| Crystal | Functional | Remark | log10(k$_{rev}$/s⁻¹) at 300 °C, per site at unit coverages |
|---|---|---|---|
| BHCl(ads) → BCl(ads) + H(ads) on the Ni(111) surface | harmonic transition-state theory on rev-vdW-DF2 | this method missed its lab check on barriers | 9.4 |